According to r2SCAN+rVV10, GeSbSe in C2/m has a stiffness matrix element C$_{46}$ of -6.0 GPa.